Calculations on the (112̄0) face of hcp Y [P6₃/mmc, No. 194] (9.0 Å thick) with LDA yield a density of states within about 0.2 eV of the Fermi level of 1.950 states/eV per atom. With SevenNet-l3i5 (machine-learned potential), we obtain for the (001) face of HfSiO₄ [P2₁/c, No. 14] (5.0 Å thick) a surface energy of 0.99 J/m2.